rhombohedral MgCdSn₂O₆ (R3, rhombohedral)
functional: MS1
E_form: -1.85 eV per atom

trigonal Zr₃TaAl₂C₂ (P3̄m1, trigonal)
functional: SevenNet-l3i5 (machine-learned potential)
E_form: -0.63 eV per atom

orthorhombic NaAlSTe (I2₁2₁2₁, orthorhombic)
functional: GGA-PBEsol
E_form: -0.90 eV per atom

cubic CO (Fm3̄m, cubic)
functional: rev-vdW-DF2
E_form: 2.12 eV per atom

cubic Fe₃Si (Fm3̄m, cubic)
functional: SCAN+rVV10
E_form: -0.30 eV per atom
measured: formation enthalpy -93.8 kJ/mol (298 K)

triclinic CsRbSb₂O₅ (P1, triclinic)
functional: MS-PBEl
remark: doubtful: it includes the strain energy of another functional's geometry
E_form: -1.47 eV per atom

monoclinic SnO₂ (C2/m, monoclinic)
functional: r²SCAN
E_form: -1.83 eV per atom
measured: SnO2 (tetragonal, P42/mnm): formation enthalpy -580.7 kJ/mol (298 K)

hexagonal W₂GaC (P6₃/mmc, hexagonal)
functional: optB88-vdW
remark: doubtful: it includes the strain energy of another functional's geometry
E_form: 0.08 eV per atom

Sc6CoZn5 (Immm)
functional: GGA-PBEsol
E_form: -0.38 eV per atom

rhombohedral PdCu₂In₂ (R3̄m, rhombohedral)
functional: GGA-PBEsol
E_form: -0.14 eV per atom

Ca2Nb2Ni11Pd (I4/mmm)
functional: BEEF-vdW
remark: doubtful: it includes the strain energy of another functional's geometry
E_form: -0.12 eV per atom

orthorhombic TaNbRu₂Ni₄ (Pmm2, orthorhombic)
functional: MACE-MPA-0 (machine-learned potential)
E_form: -0.28 eV per atom

MgCu5Sn (P4/mmm)
functional: rVV10
E_form: 0.04 eV per atom

La2PO2 (I4/mmm)
functional: r²SCAN
E_form: -2.87 eV per atom

SnH4 (I-43m)
functional: RPA@r²SCAN
E_form: 0.28 eV per atom

monoclinic Ta₂VWC₃ (Cm, monoclinic)
functional: r²SCAN
E_form: -0.55 eV per atom

Ca2LaPt2PdGe3 (Amm2)
functional: PET-OMat-S (machine-learned potential)
E_form: -0.85 eV per atom

rhombohedral Ga₇P₆Sb (R3m, rhombohedral)
functional: vdW-DF-cx
remark: doubtful: it includes the strain energy of another functional's geometry
E_form: -0.30 eV per atom

orthorhombic Hg₄SSe₃ (Pmm2, orthorhombic)
functional: GGA-PBEsol
E_form: -0.20 eV per atom

monoclinic In₂Ga₂STe₅ (Cm, monoclinic)
functional: LDA
remark: doubtful: it includes the strain energy of another functional's geometry
E_form: -0.29 eV per atom

tetragonal NiCo₆Al (P4/mmm, tetragonal)
functional: LDA
E_form: -0.10 eV per atom

tetragonal SiS₂ (I4/mcm, tetragonal)
functional: r²SCAN+D3(BJ)
E_form: -0.81 eV per atom
measured: SiS2 (Ibam): formation enthalpy -250.6 kJ/mol (298 K)

trigonal TiCo₂NiSi₅ (P3m1, trigonal)
functional: MACE-MPA-0 (machine-learned potential)
E_form: -0.49 eV per atom

HgCrF6 (R-3)
functional: r²SCAN
E_form: -2.26 eV per atom